CdHgTe2 [P-4m2] by PBEsol => volume 34.2 Å³ per atom
R-Nb<sub>2</sub>O<sub>5</sub>(110) surface, film 3.7 angstroms in thickness by PBEsol => surface energy 0.60 J/m²
CrNbC2 [P-6m2], (11-20) surface, 7.3 Å film by PBE (remark: doubtful) => mean distance to the nearest neighbour 2.002 Å, distance between the film's outermost nuclei 5.894 Å, shortest distance between two atoms 1.875 Å
tetragonal Mg<sub>2</sub>AsH [No. 123], Te substitutional on As (Te<sub>As</sub>), site fraction 1/8 by r2SCAN => density of states within about 0.4 eV of the Fermi level 0.063 states/eV per atom